formula & space group & system & theory & density of states within about 0.2 eV of the Fermi energy [states/eV per atom] \\
\hline
trigonal Pt2 S2 Se4 Ti1 & P3m1, no. 156 & under biaxial strain of -1.5% in the (0001) plane, other dimensions fixed & optB88-vdW & 0.237 \\